r2SCAN gives a Ga atom (bonded to 4 O; 2.85 Å from the defect) at an O vacancy (charge 0; the missing O was bonded to 3 Ga; nearest metals Ga at 1.6 Å, Ga at 1.6 Å, Ga at 2.9 Å, Zn at 3.7 Å and Ga at 3.7 Å) in amorphous Ga-Zn mixed oxide with a molar Ga-to-Zn ratio of 5:1 (remark: such values missed their lab check; a learned potential made the glass) a ⁷¹Ga C_Q of 27.6 MHz and an asymmetry parameter η of the electric field gradient tensor of 0.66.